According to PET-MAD-S 1.6 (machine-learned potential), tetragonal TiTa8 [I4/mmm] (remark: without LO-TO splitting) has an ω_max(Γ) of 195 cm-1.

According to MACE-MPA-0 (machine-learned potential), monoclinic Ti3Zr2C2N3 [C2/m] (remark: without LO-TO splitting) has an ω_max(Γ) of 601 cm-1.

According to MACE-MPA-0 (machine-learned potential), trigonal ordered Zr0.75Ti0.25As [P3m1] (remark: without LO-TO splitting) has an ω_max(Γ) of 234 cm-1.

According to r²SCAN, Al2AsSb [R-3m] (remark: without LO-TO splitting) has an ω_max(Γ) of 305 cm-1.